Calculated properties

1. RbGeTaSe5 in P-1: r2SCAN+rVV10 mean atoms-in-molecules (AIM) basin volume for Rb 29.2 Å³, mean atoms-in-molecules (AIM) basin volume for Ge 15.1 Å³, mean atoms-in-molecules (AIM) basin volume for Ta 13.5 Å³, mean atoms-in-molecules (AIM) basin volume for Se 33.1 Å³
2. Mo2P in P21/m: DFT-r2SCAN mean atoms-in-molecules (AIM) basin volume for Mo 14.8 Å³, mean atoms-in-molecules (AIM) basin volume for P 14.9 Å³
3. yttrium indium telluride (Y6InTe5) in C2/m: r2SCAN+rVV10 mean atoms-in-molecules (AIM) basin volume for Y 17.4 Å³, mean atoms-in-molecules (AIM) basin volume for In 41.1 Å³, mean atoms-in-molecules (AIM) basin volume for Te 41.1 Å³
4. Pd-Pt-In compound Pd2PtIn in Pmmn: DFT-r2SCAN mean atoms-in-molecules (AIM) basin volume for Pd 15.8 Å³, mean atoms-in-molecules (AIM) basin volume for Pt 18.6 Å³, mean atoms-in-molecules (AIM) basin volume for In 14.2 Å³